DFT results

Q: What does rev-vdW-DF2 give for SiH3 adsorbed on Ni/Si-terminated NiSi(111) (supercell area of 1.16 nm²)?
A: The electron work function at a surface coverage of 6.9 nm⁻² is 4.55 eV, the mean net charge per adsorbate from Bader analysis, coverage 6.9 per nm² is 0.00 e, the electron work function at a surface coverage of 7.8 nm⁻² is 4.84 eV, the mean net charge per adsorbate from Bader analysis, coverage 7.8 per nm² is -0.02 e, the electron work function at a surface coverage of 8.6 nm⁻² is 4.62 eV and the mean net charge per adsorbate from Bader analysis, coverage 8.6 per nm² is 0.00 e.

Q: What does r²SCAN give for a freestanding 1.24 nm thick membrane with (111) surface orientation, made of Cu (copper) [#225] (6 atomic planes, ordered array of 9 N adatoms per nm² on the upper surface) (remark: this method missed its lab check on elements' work functions; the adsorbed layer is unstable against desorbing as molecules)?
A: The average work function of the top and bottom surfaces is 5.77 eV.

Q: What does r2SCAN+rVV10 give for initially bare Al(111), after adsorbing 14.5 O per nm² (0.83 nm² cell) (remark: this method missed its lab check on level shifts)?
A: The electron work function is 5.00 eV and the work function change relative to the unmodified surface is 0.81 eV.

Task: estimate the rev-vdW-DF2 result for an adsorbed layer of fluorine atoms on the mixed Mo–N termination of beta-Mo2N(001) (supercell area of 1.08 nm²) (remark: the surface itself rearranges; at best metastable in rev-vdW-DF2; may be far too high, as forms that rebuild the surface were set aside).
Answer: electron work function at a surface coverage of 20.4 nm⁻² 7.35 eV and mean net charge per adsorbate from Bader analysis, coverage 20.4 per nm² -0.59 e